DFT results

c-In₂O₃, point defect Te_O, charge +1, spin 1/2, about C1 symmetry, nucleus: In with 6 O at 2.16 to 2.21 Å, 5.2 Å from the atom with the most spin
functional: HSE06
remark: this charge is never the stable one; the isotropic part lacks core polarization
smallest-magnitude principal value of the ¹¹⁵In hyperfine tensor: 43.6 MHz
A(¹¹⁵In) principal value (second largest in magnitude): 44.0 MHz
largest-magnitude principal component of the indium-115 hyperfine interaction: 48.3 MHz

cubic InP (space group F4̄3m, No. 216), (V_P + Mg_In) complex, charge +1, spin 1/2, about C3v symmetry, nucleus: In with 4 P at 2.55 to 2.59 Å, 4.03 Å from the atom with the most spin, mean of 3 alike
functional: HSE06
remark: this charge is never the stable one; the isotropic part lacks core polarization
smallest-magnitude principal value of the ¹¹⁵In hyperfine tensor: 27.0 MHz
A(¹¹⁵In) principal value (second largest in magnitude): 27.6 MHz
largest-magnitude principal component of the indium-115 hyperfine interaction: 35.8 MHz